Simulation summary

AgAl4 (R-3m, rhombohedral), +1% strain applied along the [11-20] axis by EAM (force field) => lowest zone-center optical phonon frequency (negative if imaginary) 54.90 cm⁻¹
CdGa4Bi4S (R3m, rhombohedral) by MACE-MPA-0 (machine-learned potential) => lowest zone-center optical phonon frequency (negative if imaginary) 22.14 cm⁻¹
CaLa2SnO6 (R3) by PBEsol => lowest zone-center optical phonon frequency (negative if imaginary) 102.3 cm⁻¹, relative permittivity ε_r (electronic contribution, averaged over directions) 4.500, direction-averaged n(0) 2.121, n_e − n_o -0.071
rock-salt InAs (Fm-3m, cubic), -2% (001) biaxial strain by PBEsol => lowest zone-center optical phonon frequency (negative if imaginary) 101.5 cm⁻¹
delta-WN (P-6m2), +1.5% shear strain between [0001] and [1-100] by PBEsol => lowest zone-center optical phonon frequency (negative if imaginary) 457.2 cm⁻¹
BaGaAlSe4 (P4/nbm, tetragonal) by rVV10 => lowest zone-center optical phonon frequency (negative if imaginary) 29.81 cm⁻¹
Pt2NiCuAl2 (R3m, rhombohedral), [1-100], [11-20] shear strain component = +2.25% by PBEsol => lowest zone-center optical phonon frequency (negative if imaginary) 57.48 cm⁻¹
YHfZr2 (P4/mmm, tetragonal) by HISS+SOC => lowest zone-center optical phonon frequency (negative if imaginary) -143.3 cm⁻¹
LaHf2In3 (P4/mmm, tetragonal) by PBEsol => lowest zone-center optical phonon frequency (negative if imaginary) 66.29 cm⁻¹
MgTiCuIn (P4mm) by HSE06 => lowest zone-center optical phonon frequency (negative if imaginary) 94.64 cm⁻¹
Tl2CdZnF6 (P4/mmm, tetragonal), +2.4% equibiaxial strain in (001), other strain components zero by PBEsol => lowest zone-center optical phonon frequency (negative if imaginary) -44.90 cm⁻¹, relative permittivity ε_r (electronic contribution, averaged over directions) 3.319, direction-averaged n(0) 1.822, n_e − n_o 0.009
NaLiSrBr4 (Cm, monoclinic), under an applied pressure of 3 GPa by r2SCAN => lowest zone-center optical phonon frequency (negative if imaginary) 39.45 cm⁻¹